| formula | case | theory | remark | dissociation energy to interstitial H 7.0 Å inside the 4H-SiC, Fermi level at the middle of the 4H-SiC band gap [eV] | binding energy (bound if positive) versus interstitial H at a depth of 7.0 Å in 4H-SiC, Fermi energy at the CBM of 4H-SiC [eV] |
|---|---|---|---|---|---|
| substitutional P on the Si site with added H near the SiO₂/4H-SiC{0001} interface | 3.2 Å into the 4H-SiC from interface 1, the Si face, (0001), of 4H-SiC against SiO2 | r2SCAN | one site in one model; not checked against measurements | 0.40 | 0.58 |